DFT results

InGaZnO4 in P2/m, N on O's site next to N on O's site, Ga and Zn ordered in rows, charge +2, spin 1, on the O site with 2 Ga and 2 Zn at a mean 1.99 Å and the O site with 3 In and 1 Zn at a mean 2.12 Å, about C1 symmetry; PBEsol on HSE06 geometries (remark: the ground state is unsure); total spin population on the Ga atoms 0.07 electrons; total spin population on the In atoms 0.06 electrons; total spin population on the N atoms 1.52 electrons; total spin population on the O atoms 0.23 electrons; total spin population on the Zn atoms 0.12 electrons
zinc-blende GaP in F-43m, Si on Ga's site next to a vacancy of P, charge +1, spin 1/2, about Cs symmetry; r2SCAN on HSE06 geometries (remark: this charge is never the stable one); total spin population on the Ga atoms 0.30 electrons; total spin population on the P atoms 0.32 electrons; total spin population on the Si atoms 0.38 electrons
wurtzite GaN in P63mc, In on Ga's site next to Li on Ga's site, charge 0, spin 1, about C1 symmetry; HSE06; total spin population on the Ga atoms -0.04 electrons; total spin population on the In atoms 0.00 electrons; total spin population on the Li atoms 0.06 electrons; total spin population on the N atoms 1.98 electrons
monoclinic ZrO2, pair made of Zr-site Ga and a vacancy on the O sublattice, charge -2, spin 1/2, on the O site with 3 Zr at a mean 2.09 Å, about C1 symmetry; PBEsol on HSE06 geometries; total spin population on the Ga atoms 0.06 electrons; total spin population on the O atoms 0.30 electrons; total spin population on the Zr atoms 0.64 electrons
Si-I, pair made of a substitutional Ga atom and an interstitial Ni atom, charge 0, spin 1/2, about Cs symmetry; DD-PBE0 on HSE06 geometries; total spin population on the Ga atoms 0.10 electrons; total spin population on the Ni atoms 0.25 electrons; total spin population on the Si atoms 0.65 electrons
β-Ga2O3, Ga-site K, charge +1, spin 3/2, on the Ga site with 4 O at a mean 1.84 Å, about C1 symmetry; r2SCAN on HSE06 geometries (remark: a lower, rearranged state exists); total spin population on the Ga atoms -0.06 electrons; total spin population on the K atoms 0.05 electrons; total spin population on the O atoms 3.01 electrons
bixbyite In2O3 in Ia-3, Ga on In's site next to Mo on In's site, charge +1, spin 1, on the In site with 6 O at a mean 2.18 Å and the In site with 6 O at a mean 2.19 Å, about C1 symmetry; r2SCAN on HSE06 geometries; total spin population on the Ga atoms 0.01 electrons; total spin population on the In atoms 0.07 electrons; total spin population on the Mo atoms 1.59 electrons; total spin population on the O atoms 0.33 electrons
HfZrO4 in Pc, Ga on Hf's site next to a vacancy of O, polar orthorhombic phase, Hf and Zr in alternate (001) planes, charge 0, spin 1/2, on the O site with 2 Hf and 1 Zr at a mean 2.11 Å, about C1 symmetry; PBEsol on HSE06 geometries (remark: this charge is never the stable one); total spin population on the Ga atoms 0.38 electrons; total spin population on the Hf atoms 0.07 electrons; total spin population on the O atoms 0.42 electrons; total spin population on the Zr atoms 0.12 electrons
MgO in Fm-3m, Ga on Mg's site next to interstitial H, charge +1, spin 1/2, about C4v symmetry; r2SCAN on HSE06 geometries (remark: this charge is never the stable one); total spin population on the Ga atoms 0.20 electrons; total spin population on the H atoms 0.26 electrons; total spin population on the Mg atoms 0.04 electrons; total spin population on the O atoms 0.50 electrons